Calculated properties

lone Mg adatom on stepped Ag(111) at the B step (triangular microfacet) by PBEsol (remark: the same calculation in r2SCAN+rVV10 missed its lab check on metal adatoms) => adsorption energy at the step's foot, from the free atom (negative if bound) -2.259 eV
single ruthenium adatom at an A-type step, with its square microfacet, on Pd(111) by RPBE (remark: the same calculation in r2SCAN+rVV10 missed its lab check on metal adatoms; the adatom is metastable, as it's lower once it enters or rearranges the surface; the slab's magnetism may be an artefact) => adsorption energy at the step's foot, from the free atom (negative if bound) -4.416 eV
single Mn adatom at a close-packed step of Ta(110) by PBEsol (remark: the same calculation in r2SCAN+rVV10 missed its lab check on metal adatoms; functionals disagree on its spin) => adsorption energy at the step's foot, from the free atom (negative if bound) -4.414 eV
single Al adatom at a close-packed step of fcc Co(100) by r²SCAN+rVV10 (remark: this method missed its lab check on metal adatoms) => adsorption energy at the step's foot, from the free atom (negative if bound) -4.684 eV